Simulation summary

With MACE-MPA-0 (machine-learned potential), we obtain for tetragonal Ru2TaTi (No. 123) a Hill shear modulus of 58.89 GPa, a Young's modulus E in the Hill approximation of 162.5 GPa, an elastic stiffness coefficient c11 of 325.0 GPa, an elastic stiffness coefficient c12 of 159.5 GPa, an elastic stiffness coefficient c13 of 203.0 GPa and an elastic stiffness coefficient c33 of 249.4 GPa. Calculations on LuGdTe2 (R-3m) with PET-OMat-S (machine-learned potential) yield a Hill shear modulus of 20.41 GPa, a Young's modulus E in the Hill approximation of 54.85 GPa, an elastic stiffness coefficient c11 of 82.82 GPa, an elastic stiffness coefficient c12 of 33.56 GPa, an elastic stiffness coefficient c13 of 55.55 GPa and an elastic stiffness coefficient c33 of 75.64 GPa. With rigid-ion Morse (force field), we obtain for Ca2ZrTiO6 (P4/mmm) a Hill shear modulus of 101.4 GPa, a Young's modulus E in the Hill approximation of 256.2 GPa, an elastic stiffness coefficient c11 of 372.3 GPa, an elastic stiffness coefficient c12 of 80.07 GPa, an elastic stiffness coefficient c13 of 87.51 GPa and an elastic stiffness coefficient c33 of 370.4 GPa. Calculations on cubic ordered In0.75Ga0.25P (No. 215) with SevenNet-0 (machine-learned potential) yield a Hill shear modulus of 27.52 GPa, a Young's modulus E in the Hill approximation of 71.46 GPa, an elastic stiffness coefficient c11 of 91.01 GPa, an elastic stiffness coefficient c12 of 43.02 GPa, an elastic stiffness coefficient c44 of 30.16 GPa and a ν (Hill average) of 0.298. Calculations on orthorhombic PbIn2P2 (No. 63) with PET-OMAD-S (machine-learned potential) yield a Hill shear modulus of 16.05 GPa and a Young's modulus E in the Hill approximation of 42.89 GPa. Calculations on Ba4ICl7 (Pm) with PET-OMat-S (machine-learned potential) yield a Hill shear modulus of 9.47 GPa, a Young's modulus E in the Hill approximation of 25.44 GPa, a ν (Hill average) of 0.343, a longitudinal wave speed c_L in a polycrystal of 3.155 km/s, a transverse wave speed c_T in a polycrystalline solid of 1.542 km/s and a θ_D^el of 162.2 K. With DFT-PBE, we obtain for trigonal Cd4S2SeTe (No. 156) a Hill shear modulus of 14.60 GPa, a Young's modulus E in the Hill approximation of 39.52 GPa, an elastic stiffness coefficient c11 of 65.14 GPa, an elastic stiffness coefficient c12 of 37.84 GPa, an elastic stiffness coefficient c13 of 30.76 GPa and an elastic stiffness coefficient c33 of 76.48 GPa. With MACE-MPA-0 (machine-learned potential), we obtain for HfMoZr2S8 (C2/m) a Hill shear modulus of 19.63 GPa, a Young's modulus E in the Hill approximation of 49.75 GPa, a ν (Hill average) of 0.267, a longitudinal wave speed c_L in a polycrystal of 3.735 km/s, a transverse wave speed c_T in a polycrystalline solid of 2.105 km/s and a θ_D^el of 247.8 K. Calculations on trigonal Ga3SbAs2 (No. 156) with PET-MAD-S 1.6 (machine-learned potential) yield a Hill shear modulus of 36.58 GPa, a Young's modulus E in the Hill approximation of 90.74 GPa, an elastic stiffness coefficient c11 of 111.4 GPa, an elastic stiffness coefficient c12 of 33.61 GPa, an elastic stiffness coefficient c13 of 27.63 GPa and an elastic stiffness coefficient c33 of 123.9 GPa. With PET-OMat-S (machine-learned potential), we obtain for orthorhombic Cr2AgNaF8 (No. 71) a Hill shear modulus of 20.45 GPa and a Young's modulus E in the Hill approximation of 53.57 GPa. With GFN1-xTB (tight binding), we obtain for zinc blende Si0.5Ge0.5 a Hill shear modulus of 39.32 GPa, a Young's modulus E in the Hill approximation of 100.7 GPa, an elastic stiffness coefficient c11 of 114.8 GPa, an elastic stiffness coefficient c12 of 57.39 GPa and an elastic stiffness coefficient c44 of 48.57 GPa. With SevenNet-l3i5 (machine-learned potential), we obtain for cubic In3TiN4 (No. 221) a Hill shear modulus of 76.43 GPa, a Young's modulus E in the Hill approximation of 202.6 GPa, an elastic stiffness coefficient c11 of 306.5 GPa, an elastic stiffness coefficient c12 of 137.1 GPa and an elastic stiffness coefficient c44 of 71.38 GPa. With PET-OMAD-S (machine-learned potential), we obtain for trigonal Ga5InSbAs5 (No. 156) a Hill shear modulus of 31.28 GPa, a Young's modulus E in the Hill approximation of 79.46 GPa, an elastic stiffness coefficient c11 of 105.2 GPa, an elastic stiffness coefficient c12 of 36.49 GPa, an elastic stiffness coefficient c13 of 29.38 GPa and an elastic stiffness coefficient c33 of 117.5 GPa. Calculations on orthorhombic Co5Ir3 (No. 35) with PET-OMat-S (machine-learned potential) yield a Hill shear modulus of 118.2 GPa, a Young's modulus E in the Hill approximation of 286.4 GPa, a ν (Hill average) of 0.212, a longitudinal wave speed c_L in a polycrystal of 4.695 km/s, a transverse wave speed c_T in a polycrystalline solid of 2.839 km/s and a θ_D^el of 404.4 K. Calculations on tetragonal Pd7Co2Fe3 (No. 115) with MACE-MPA-0 (machine-learned potential) yield a Hill shear modulus of 79.44 GPa, a Young's modulus E in the Hill approximation of 207.1 GPa, an elastic stiffness coefficient c11 of 239.9 GPa, an elastic stiffness coefficient c12 of 146.0 GPa, an elastic stiffness coefficient c13 of 141.4 GPa and an elastic stiffness coefficient c33 of 243.8 GPa. Calculations on trigonal Fe8Mo3Ti (No. 156) with EAM (force field) yield a Hill shear modulus of 84.54 GPa, a Young's modulus E in the Hill approximation of 222.8 GPa, an elastic stiffness coefficient c11 of 330.5 GPa, an elastic stiffness coefficient c12 of 145.7 GPa, an elastic stiffness coefficient c13 of 140.5 GPa and an elastic stiffness coefficient c33 of 322.0 GPa. With MACE-MPA-0 (machine-learned potential), we obtain for rhombohedral ordered SnSe1.5S0.5 (No. 166) a Hill shear modulus of 20.05 GPa, a Young's modulus E in the Hill approximation of 50.40 GPa, an elastic stiffness coefficient c11 of 68.06 GPa, an elastic stiffness coefficient c12 of 23.49 GPa, an elastic stiffness coefficient c13 of 15.84 GPa and an elastic stiffness coefficient c33 of 65.13 GPa. Calculations on cubic Al4ZnCdO8 (No. 216) with MACE-MPA-0+D3(BJ) (machine-learned potential) yield a Hill shear modulus of 77.17 GPa, a Young's modulus E in the Hill approximation of 203.7 GPa, an elastic stiffness coefficient c11 of 245.6 GPa, an elastic stiffness coefficient c12 of 159.1 GPa, an elastic stiffness coefficient c44 of 113.7 GPa and a ν (Hill average) of 0.319. With PET-OMAD-S (machine-learned potential), we obtain for HfMoN2 (P-3m1) a Hill shear modulus of 152.2 GPa, a Young's modulus E in the Hill approximation of 387.4 GPa, an elastic stiffness coefficient c11 of 418.0 GPa, an elastic stiffness coefficient c12 of 148.2 GPa, an elastic stiffness coefficient c13 of 226.8 GPa and an elastic stiffness coefficient c33 of 592.0 GPa. Calculations on rhombohedral selenium (No. 148) with r2SCAN+D3(BJ) yield a Hill shear modulus of 9.51 GPa, a Young's modulus E in the Hill approximation of 23.40 GPa, an E − E(P3221) of 24.72 meV atom⁻¹ and a ν (Hill average) of 0.230. Experiment gives Se (amorphous) a shear modulus of 3.76 GPa (ultrasonic sound velocity), a Young's modulus of 10.3 GPa (293 K) and a Poisson's ratio of 0.33. With PET-OMat-S (machine-learned potential), we obtain for monoclinic Co3PtGe2Si2 (No. 6) a Hill shear modulus of 73.08 GPa, a Young's modulus E in the Hill approximation of 191.3 GPa, a ν (Hill average) of 0.309, a longitudinal wave speed c_L in a polycrystal of 5.459 km/s, a transverse wave speed c_T in a polycrystalline solid of 2.872 km/s and a θ_D^el of 402.2 K. Calculations on cubic GeZrO3 (No. 221) with vdW-DF-cx yield a Hill shear modulus of 69.84 GPa, a Young's modulus E in the Hill approximation of 184.1 GPa, an elastic stiffness coefficient c11 of 337.7 GPa, an elastic stiffness coefficient c12 of 83.81 GPa and an elastic stiffness coefficient c44 of 45.74 GPa. Calculations on Pb3Ge5 (Pm) with PET-OMAD-S (machine-learned potential) yield a Hill shear modulus of 13.60 GPa, a Young's modulus E in the Hill approximation of 37.05 GPa, a ν (Hill average) of 0.362, a longitudinal wave speed c_L in a polycrystal of 2.947 km/s, a transverse wave speed c_T in a polycrystalline solid of 1.371 km/s and a θ_D^el of 150.9 K. Calculations on tetragonal Cu2Ir (No. 139) with PET-OMat-S (machine-learned potential) yield a Hill shear modulus of 67.71 GPa, a Young's modulus E in the Hill approximation of 182.2 GPa, an elastic stiffness coefficient c11 of 287.9 GPa, an elastic stiffness coefficient c12 of 151.2 GPa, an elastic stiffness coefficient c13 of 174.9 GPa and an elastic stiffness coefficient c33 of 210.0 GPa.